formula & case & theory & remark & net growth per cycle (GPC) of Mo at 200 °C [atoms/nm²] \\
\hline
thermal ALD of Mo on Mo(110) from MoOCl4, then CO & doses: 10 Pa for 2 s then 100 Pa for 10 s, with 5 s purges & a mean-field microkinetic model on rev-vdW-DF2 (worse than guessing on published processes) & this model missed its lab check; saturation is unsure, as dense layers rebuild the surface; no growth of Mo, with solid MoO2 favoured; that may be false, as this functional puts deposition too far uphill & 0.00 \\